CaBi4S7 (Cm) was studied in r²SCAN+rVV10, where its average QTAIM atomic volume of Ca equals 13.3 Å3, its average QTAIM atomic volume of Bi equals 22.7 Å3 and its average QTAIM atomic volume of S equals 29.1 Å3.
Within r2SCAN, YMg2Pd2 (I4/mmm, tetragonal) is found to have a principal component of the electric field gradient at the yttrium site of 5.52 ×10²¹ V/m², an EFG asymmetry parameter η at the Y site of 0.00, a principal component of the electric field gradient at the magnesium site of -0.35 ×10²¹ V/m², an EFG asymmetry parameter η at the Mg site of 0.00, an unsigned quadrupole coupling constant (QCC) of Mg of 1.70 MHz and a max. NQR freq. (Mg) of 0.509 MHz.
LaYRu4 (R3m) was studied in r2SCAN, where its principal component of the electric field gradient at the lanthanum site equals -0.41 ×10²¹ V/m², its EFG asymmetry parameter η at the La site equals 0.00, its unsigned quadrupole coupling constant (QCC) of La equals 2.07 MHz, its max. NQR freq. (La) equals 0.443 MHz, its principal component of the electric field gradient at the yttrium site equals 0.22 ×10²¹ V/m² and its EFG asymmetry parameter η at the Y site equals 0.00.
Ru2SnGe (P4/mmm, tetragonal) was studied in HSE06, where its calculated E_g equals 0.00 eV.
Within r²SCAN+rVV10, the 155Gd Mössbauer resonance in Gd5Bi3 (P6_3/mcm, hexagonal) is found to have an average isomer shift relative to the SmPd3 source of 0.50 mm/s.
Within r2SCAN, Li3TmSc2Se6 (C2/m, monoclinic) (remark: 4f levels left out) is found to have a calculated minimum direct band gap of 2.22 eV.
indium(III) telluride (Imm2, orthorhombic) was studied in r²SCAN+rVV10, where its electron effective mass m* equals 0.13 m_0. Experiment gives In2Te3 (F-43m) an electron mass of 0.7 m_e (300 K).
Y3IrAl3SnGe (P-6, hexagonal) was studied in r2SCAN, where its average QTAIM charge of Y equals 1.60 e, its average QTAIM charge of Ir equals -4.23 e, its average QTAIM charge of Al equals 1.26 e, its average QTAIM charge of Sn equals -2.15 e and its average QTAIM charge of Ge equals -2.20 e.